gaseous TiCl3(OEt) (name: trichloro(ethoxo)titanium) was studied in ωB97X-D3(BJ), where its zero-point energy equals 2.053 eV.